First-principles data

At the r2SCAN level, ordered Hf0.75Ti0.25C (No. 221) shows a heat of formation of -1.01 eV per atom. At the r2SCAN level, SrPd(SO4)2 (No. 148) shows a single-crystal elastic constant C11 of 124 GPa, a single-crystal elastic constant C12 of 51.8 GPa, a single-crystal elastic constant C13 of 47.4 GPa, a single-crystal elastic constant C33 of 79.9 GPa, a single-crystal elastic constant C44 of 45.9 GPa and a single-crystal elastic constant C14 of 12.3 GPa. At the r2SCAN+rVV10 level, KY2I7 (Cmmm) shows a heat of formation of -1.51 eV per atom. According to r2SCAN, TaAsO4 (No. 52) has a me* of 1.10 m_0. At the r2SCAN level, YNi2In3 (Cmcm) shows an ε2^inter(0.5 eV) of 42, an ε2^inter(0.75 eV) of 41, an ε2^inter(1 eV) of 45, an ε2^inter(1.25 eV) of 35, an ε2^inter(1.5 eV) of 28 and an ε2^inter(2 eV) of 17. At the r2SCAN level, ZrSnSb (Fddd) shows an average interband dielectric loss factor ε″ over the 800–2500 nm band of 32. At the r2SCAN level, Pu(TeO3)2 (P21/c) shows a rigidity modulus of 30.2 GPa, an elastic modulus of 74.8 GPa, a Poisson's ratio σ of 0.24, a mass per unit volume of 7.18 g/cm³, a hydrostatic bulk modulus of 45.3 GPa and a universal anisotropy of 0.63. At the r2SCAN+U level, Sc7V9O24 (No. 1) shows a rigidity modulus of 84.5 GPa, an elastic modulus of 222 GPa, a Poisson's ratio σ of 0.31, a mass per unit volume of 4.35 g/cm³, a hydrostatic bulk modulus of 196 GPa and a universal anisotropy of 0.07. At the r2SCAN level, Sc3Ru2PdGa3 (No. 189) shows a 4s-projected electron count per Ga site in the occupied bands of 1.2, a centroid of the occupied Ga 4s PDOS (EF = 0) of -6.70 eV, a 4p-projected electron count per Ga site in the occupied bands of 2.2 and a centroid of the occupied Ga 4p PDOS (EF = 0) of -2.88 eV. At the r2SCAN+rVV10 level, Na3NpSn2Se6 (No. 12) shows a 4p-projected electron count per Se site in the occupied bands of 4.7 and a centroid of the occupied Se 4p PDOS (EF = 0) of -2.60 eV. At the r2SCAN level, Ag3PS4 (Pmn21) shows an energy offset between the first and second valence bands of 0.22 eV. According to r2SCAN+rVV10, RbLaTiS4 (No. 11) has an average partial charge on rubidium by Bader partitioning of 0.84 e, an average partial charge on lanthanum by Bader partitioning of 1.94 e, an average partial charge on titanium by Bader partitioning of 1.77 e and an average partial charge on sulfur by Bader partitioning of -1.14 e.